tetragonal (P42/nmc) HfO2 co-doped with 6.25 at.% La and 6.25 at.% Ta (cation basis), stress-free, Hf28La2Ta2O64 SQS supercell, one configuration by r2SCAN+rVV10 (remark: the tetragonal cell is distorted, and is tetragonal only on average) → unit-cell volume per cation site 33.82 Å3